{"formula": "YbCuAs2", "sg": "P4/nmm", "case": "(100) surface, 3.9 Å film", "xc": "r²SCAN+SOC", "remark": "doubtful", "work function Φ [eV]": 4.55}
{"formula": "CaPt2GaSi", "sg": "P4/nmm", "case": "(100) surface, 4.1 Å film", "xc": "PBEsol", "work function Φ [eV]": 3.72}
{"formula": "Sc₃CF₃", "sg": "R3̄", "case": "isolated sheet, 1 layer", "xc": "rVV10", "work function Φ [eV]": 3.67}
{"formula": "Ru₃PtGeSi₃(1 1 0) slab", "sg": "P4mm", "case": "4.2 Å film", "xc": "HSE06", "work function Φ [eV]": 4.95}
{"formula": "Ti₇Nb₃(1 1 0) slab", "sg": "C2/m", "case": "13.0 Å film", "xc": "BEEF-vdW", "work function Φ [eV]": 3.96}
{"formula": "WCoPt(1 1 0) slab", "sg": "Imm2", "case": "10.9 Å film", "xc": "r²SCAN+rVV10", "work function Φ [eV]": 5.26}
{"formula": "Nb3WMo2", "case": "(010) film, about 8 Å thick ({100} on the underlying tetragonal axes), with Re for the outermost Mo", "xc": "optB88-vdW", "work function Φ [eV]": 4.13}
{"formula": "Co₂AgAl₄(112̄0) slab", "sg": "R3̄m", "case": "4.2 Å film", "xc": "r2SCAN", "remark": "doubtful", "work function Φ [eV]": 4.38}
{"formula": "Li₂HOCl", "sg": "P4mm", "case": "isolated sheet, 5 layers", "xc": "r²SCAN+D3(BJ)", "remark": "doubtful", "work function Φ [eV]": 8.88}
{"formula": "MoIr2Co", "sg": "I4/mmm", "case": "(100) surface, 5.7 Å film", "xc": "HSE06", "work function Φ [eV]": 4.97}
{"formula": "TiPt₂Cu(1 1 0) slab", "sg": "P4/mmm", "case": "6.8 Å film", "xc": "r2SCAN", "work function Φ [eV]": 4.86}
{"formula": "MgIn₈", "case": "(001) slab, about 10 Å thick, with Cd for the outermost In", "xc": "r2SCAN", "work function Φ [eV]": 4.22}
{"formula": "Ir4Ni5", "sg": "I4/mmm", "case": "(110) surface, 16.5 Å film", "xc": "r2SCAN", "work function Φ [eV]": 5.22}
{"formula": "B2NP", "sg": "P-4m2", "case": "(100) surface, 4.3 Å film", "xc": "PBEsol+D3(BJ)", "remark": "doubtful", "work function Φ [eV]": 5.61}
{"formula": "PtSe₄", "sg": "P2₁/c", "case": "isolated sheet, 1 layer", "xc": "r²SCAN+D3(BJ)+SOC", "work function Φ [eV]": 5.02}
{"formula": "PtCu₂(0 0 1) slab", "sg": "I4₁/amd", "case": "16.7 Å film", "xc": "optB88-vdW", "work function Φ [eV]": 5.27}
{"formula": "LaIr₂Al₂", "case": "(100) slab, about 8 Å thick (on the ordered crystal's own axes), with In for the outermost Al", "xc": "LDA", "work function Φ [eV]": 4.15}
{"formula": "YAgCuIn(1 1 0) slab", "sg": "F4̄3m", "case": "7.1 Å film", "xc": "HSE06", "work function Φ [eV]": 3.80}
{"formula": "Ta₂WAl(1 1 0) slab", "sg": "P4/mmm", "case": "4.7 Å film", "xc": "r2SCAN", "work function Φ [eV]": 4.94}
{"formula": "Sr₂MgZn", "case": "(110) slab, about 8 Å thick", "xc": "r2SCAN", "work function Φ [eV]": 2.92}
{"formula": "Nb₅In(1 1 0) slab", "sg": "P4/mmm", "case": "7.2 Å film", "xc": "r2SCAN", "work function Φ [eV]": 4.59}
{"formula": "Ni₂Sn₃(0001) slab", "sg": "P6₃/mmc", "case": "6.2 Å film", "xc": "TASK", "remark": "doubtful", "work function Φ [eV]": 3.64}
{"formula": "YSc₂N₃(0 0 1) slab", "sg": "P4/nmm", "case": "13.8 Å film", "xc": "PBEsol", "work function Φ [eV]": 2.71}
{"formula": "CrCuAl(1 0 1) slab", "sg": "P4/nmm", "case": "8.3 Å film", "xc": "HSE06", "work function Φ [eV]": 3.93}
{"formula": "HgSnBi₂(1 1 0) slab", "sg": "Fm3̄m", "case": "13.5 Å film", "xc": "WC", "work function Φ [eV]": 4.12}
{"formula": "LaYPS", "sg": "R3m", "case": "(11-20) surface, 6.1 Å film", "xc": "PBEsol", "work function Φ [eV]": 3.09}
{"formula": "CaPdAlSi₂(1 0 0) slab", "sg": "I4̄m2", "case": "8.1 Å film", "xc": "HSE06", "work function Φ [eV]": 4.04}
{"formula": "TaMo(1 0 0) slab", "sg": "P4/nmm", "case": "8.0 Å film", "xc": "HSE12s", "work function Φ [eV]": 3.78}
{"formula": "niobium disulfide", "sg": "R3m", "case": "isolated sheet, 2 layers", "xc": "rVV10", "work function Φ [eV]": 5.50}
{"formula": "HfZrNbS₆", "case": "isolated sheet", "xc": "SG4", "work function Φ [eV]": 5.34}
{"formula": "Nb₅SiAs₂(1 0 1) slab", "sg": "I4/mcm", "case": "11.4 Å film", "xc": "HSE06", "work function Φ [eV]": 3.94}
{"formula": "Ag₈Ge(1 0 0) slab", "sg": "I4/mmm", "case": "12.9 Å film", "xc": "r²SCAN+SOC", "work function Φ [eV]": 4.11}